Calculated properties

- monoclinic LiCa2RuO6 (space group P2_1/c, monoclinic), neutral ruthenium-on-lithium antisite (Ru_{Li}), 40-atom supercell, elemental reference states: r²SCAN energy of formation -1.81 eV
- LaPdIn2, (001) thin film, roughly 11 Å in thickness, outermost In sites occupied by Zn: rev-vdW-DF2 E_vac − EF 3.99 eV
- triclinic Ba2IrBiO6 (space group P-1, triclinic): LDA magnetic moment 0.19 Bohr magnetons per atom
- (110) tetragonal ordered HgS0.5Se0.5 surface (space group I-42d, tetragonal), film 10.6 angstroms in thickness: HSE06 E_vac − E_VBM 5.90 eV